At the r2SCAN level, tetragonal SnMnAg₂S₄ (I-42m, #121) shows a m_e* (DOS) of 0.24 m₀, an effective density of states for electrons at room temperature of 3e+18 cm^-3, an energy distance to the next-lowest conduction band with the same spin orientation of 1.31 eV, a hole eff. mass of 1.7 m₀, a DOS effective mass m*_DOS (holes) of 2.7 m₀ and an effective valence band density of states (300 K) of 1.1e+20 cm^-3.
At the r2SCAN level, orthorhombic CaLiP (Pnma, #62) shows a m_e* (DOS) of 1.0 m₀, an effective density of states for electrons at room temperature of 2.7e+19 cm^-3, an energy offset of the second conduction band from the first of 0.00 eV, a hole eff. mass of 0.52 m₀, a DOS effective mass m*_DOS (holes) of 0.59 m₀ and an effective valence band density of states (300 K) of 1.1e+19 cm^-3.
At the r²SCAN+rVV10 level, monoclinic C₁₆H₁₀I₂O₂ (C2/c, #15) shows a m_e* (DOS) of 2.4 m₀, an effective density of states for electrons at room temperature of 9.3e+19 cm^-3, an energy offset of the second conduction band from the first of 0.03 eV, a hole eff. mass of 12 m₀, a DOS effective mass m*_DOS (holes) of 11 m₀ and an effective valence band density of states (300 K) of 8.9e+20 cm^-3.
At the r2SCAN level, trigonal CaSbAsO₆ (P-31c, #163) shows a m_e* (DOS) of 0.45 m₀, an effective density of states for electrons at room temperature of 7.5e+18 cm^-3, an energy offset of the second conduction band from the first of 0.78 eV, a hole eff. mass of 5.8 m₀, a DOS effective mass m*_DOS (holes) of 9.4 m₀ and an effective valence band density of states (300 K) of 7.3e+20 cm^-3.